Crystal & Case & Functional & Remark & Electron SBH at the interface on the tail side of the polarization vector [eV] & Φn (P pointing toward the interface) [eV] & Depth of the valence-band maximum below the electrode Fermi level (P away from the interface) [eV] & Hole Schottky barrier height with polarization pointing toward the interface [eV] \\
\hline
Pd(001)/BaTiO3(001)/SrRuO3(001) capacitor, listed top to bottom, with SrO-ended SrRuO3 and tetragonal P4mm BaTiO3, in short circuit & 17 cation planes thick, ending in TiO2, cubic perovskite SrRuO3 and fcc Pd strained to fit the film, abrupt single-domain model, polarized away from the top interface & HSE06 band edges on the r2SCAN+rVV10 line-up & this method missed its lab check; sensitive to spin; a band edge is near the Fermi level in r2SCAN+rVV10, so carriers may spill into the film & 0.90 & 0.55 & 2.43 & 2.77 \\
Pt(001)/P4mm-BaTiO3(001)/Pt(001) junction in short circuit & 17 cation planes thick, ending in TiO2, fcc Pt strained to fit the film, abrupt single-domain model, with Nb in place of all the outermost cations at its top interface, polarized toward the top interface & TASK on r2SCAN+rVV10 geometries & the same calculation in HSE06 missed its lab check & 0.57 & 0.88 & 2.06 & 1.74 \\
slab of hexagonal wurtzite Zn0.67Mg0.33O(0001) in contact on both sides with the (0001) surface of short-circuited zirconium electrodes & 8 cation planes thick, ordered alloy with zigzag chains of the rarer cation, hcp Zr strained to fit the film, single domain & LDA on r2SCAN+rVV10 geometries & the same calculation in HSE06 missed its lab check; an interface reacted; carriers spilled into the film in r2SCAN+rVV10, so barriers and fields reflect a pinned band edge, not the interface & -0.90 & -0.19 & 2.54 & 1.84 \\
Pt(111)/w-Al0.67Sc0.33N(0001)/Pt(111) capacitor in short circuit & 8 cation planes thick, ordered alloy with zigzag chains of the rarer cation, fcc Pt strained to fit the film, abrupt single-domain model, with Ta in place of the metal of the electrode's first plane at its top interface, polarized toward the top interface & PBEsol on r2SCAN+rVV10 geometries & the same calculation in HSE06 missed its lab check; an electrode reconstructed & 1.56 & 1.51 & 1.24 & 1.30 \\
a shorted capacitor of polar (Pca21) Hf0.5Zr0.5O2 (001) between Ti-ended TiN(111) electrodes & 8 cation planes thick, ordered alloy, rock-salt TiN strained to fit the film, abrupt single-domain model, polarization counted from cubic fluorite, with Pt in place of the metal of the electrode's first plane at its top interface, polarized away from the top interface & TASK on r2SCAN+rVV10 geometries & the same calculation in HSE06 missed its lab check; an electrode reconstructed; the film became distorted at an interface & 3.02 & 0.76 & 2.29 & 4.55 \\
Re/o-ZrO2/Re stack in short circuit ((111)-oriented Pca2_1 film, (0001)-oriented metal) & 6 cation planes thick, hcp Re strained to fit the film, abrupt single-domain model, polarization counted from cubic fluorite & r2SCAN+rVV10 & the same calculation in HSE06 missed its lab check & 1.39 & 1.18 & 2.99 & 3.21 \\
Pt(111)/Pca2_1-Hf0.5Zr0.5O2(111)/Pt(111) junction in short circuit & 6 cation planes thick, ordered alloy, fcc Pt strained to fit the film, abrupt single-domain model, polarization counted from cubic fluorite, with 1/2 O added for each outermost cation at its top interface, polarized away from the top interface & PBEsol with a finer k-mesh on r2SCAN+rVV10 geometries & the same calculation in HSE06 missed its lab check; an electrode reconstructed & 2.81 & 2.14 & 1.19 & 1.86 \\
MFM capacitor at V = 0 (film: Pca21 ZrO2 (001), both electrodes: TiN (111) with Ti termination) & 8 cation planes thick, rock-salt TiN strained to fit the film, abrupt single-domain model, polarization counted from cubic fluorite, with 1/2 H added for each outermost cation at its top interface, polarized away from the top interface & LDA on r2SCAN+rVV10 geometries & the same calculation in HSE06 missed its lab check; a band edge is near the Fermi level in r2SCAN+rVV10, so carriers may spill into the film; electrons in the film probably pin an interface's barrier & 0.59 & 0.26 & 3.24 & 3.56 \\
Ir(111)/Pca2_1-Hf0.5Zr0.5O2(111)/Ir(111) junction in short circuit & 6 cation planes thick, ordered alloy, fcc Ir strained to fit the film, abrupt single-domain model, polarization counted from cubic fluorite, with 1 O removed for each outermost cation at its top interface, polarized toward the top interface & r2SCAN+rVV10 & the same calculation in HSE06 missed its lab check & 1.99 & 1.33 & 2.56 & 3.22 \\
metal–ferroelectric–metal stack (P4mm PbZr0.5Ti0.5O3 (001) film, TiC (001) electrodes, short-circuited) & 16 cation planes thick, ending in (Zr,Ti)O2 below and PbO above, ordered alloy, rock-salt TiC strained to fit the film, abrupt single-domain model, polarized toward the top interface & PBEsol with a finer k-mesh on r2SCAN+rVV10 geometries & the same calculation in HSE06 missed its lab check; the electrode is strained by up to 7.7%; carriers spilled into the film in r2SCAN+rVV10, so barriers and fields reflect a pinned band edge, not the interface & 0.78 & -0.13 & 1.63 & 2.54 \\
Ir(001)/P4mm-KNbO3(001)/Ir(001) junction in short circuit & 16 cation planes thick, ending in NbO2 below and KO above, fcc Ir strained to fit the film, abrupt single-domain model, polarized toward the top interface & PBEsol with a finer k-mesh on r2SCAN+rVV10 geometries & the same calculation in HSE06 missed its lab check; sensitive to the k-mesh; a band edge is near the Fermi level in r2SCAN+rVV10, so carriers may spill into the film & 0.12 & -0.02 & 1.43 & 1.57 \\
Mo(110)/w-Al0.67Sc0.33N(0001)/Mo(110) capacitor in short circuit & 8 cation planes thick, ordered alloy with zigzag chains of the rarer cation, bcc Mo strained to fit the film, abrupt single-domain model, with 1/3 N added for each outermost cation at its top interface, polarized away from the top interface & PBEsol with a finer k-mesh on r2SCAN+rVV10 geometries & the same calculation in HSE06 missed its lab check; an electrode reconstructed & 0.93 & 1.16 & 1.91 & 1.68 \\
MFM capacitor at V = 0 (film: Pca21 Hf0.5Zr0.5O2 (001), both electrodes: HfN (111) with N termination) & 8 cation planes thick, ordered alloy, rock-salt HfN strained to fit the film, abrupt single-domain model, polarization counted from cubic fluorite & PBEsol with a finer k-mesh on r2SCAN+rVV10 geometries & the same calculation in HSE06 missed its lab check; the electrode is strained by up to 5.3%; an electrode reconstructed; sensitive to spin & 1.10 & 0.49 & 2.91 & 3.51 \\
(0001)-oriented wurtzite AlN between short-circuited titanium-terminated TiN(111) electrodes & 8 cation planes thick, rock-salt TiN strained to fit the film, abrupt single-domain model, with 2/3 N added for each outermost cation at its top interface, polarized toward the top interface & PBEsol with a finer k-mesh on r2SCAN+rVV10 geometries & the same calculation in HSE06 missed its lab check & 1.81 & 2.57 & 2.43 & 1.67 \\
a shorted capacitor of polar (Pca21) Hf0.5Zr0.5O2 (001) between O-ended IrO2(100) electrodes & 8 cation planes thick, ordered alloy, rutile IrO2 strained to fit the film, abrupt single-domain model, polarization counted from cubic fluorite, with 1/2 O added and 1/2 H added for each outermost cation at its top interface, polarized away from the top interface & PBEsol with a finer k-mesh on r2SCAN+rVV10 geometries & the same calculation in HSE06 missed its lab check & 3.31 & 1.27 & 0.74 & 2.78 \\
capacitor stack at 0 V (film: wurtzite Zn0.67Mg0.33O (0001), both electrodes: B-terminated ZrB2 (0001)) & 8 cation planes thick, ordered alloy with zigzag chains of the rarer cation, AlB2-type ZrB2 strained to fit the film, abrupt single-domain model & PBEsol on r2SCAN+rVV10 geometries & the same calculation in HSE06 missed its lab check; carriers spilled into the film in r2SCAN+rVV10, so barriers and fields reflect a pinned band edge, not the interface & -1.16 & 0.78 & 2.74 & 0.80 \\
MFM capacitor at V = 0 (film: Pca21 HfO2 (001), both electrodes: TiN (111) with N termination) & 8 cation planes thick, rock-salt TiN strained to fit the film, abrupt single-domain model, polarization counted from cubic fluorite & TASK on r2SCAN+rVV10 geometries & the same calculation in HSE06 missed its lab check; an electrode reconstructed & 3.45 & 5.49 & 2.50 & 0.46 \\
Mo/o-ZrO2/Mo stack in short circuit ((001)-oriented Pca2_1 film, (110)-oriented metal) & 8 cation planes thick, bcc Mo strained to fit the film, abrupt single-domain model, polarization counted from cubic fluorite, with 1/2 O removed and 1/2 N added for each outermost cation at its top interface, polarized toward the top interface & LDA on r2SCAN+rVV10 geometries & the same calculation in HSE06 missed its lab check & 1.08 & 0.48 & 2.75 & 3.35 \\